Calculations on the Σ7(321)[-111] symmetric tilt GB of CsCl-type NiAl with Ru replacing Al (1.09 solute atoms per nm²) with RPBE (remark: not checked against measurements) yield a segregation energy from the same sort of site in bulk NiAl (negative if bound) at the most stable site of -0.48 eV.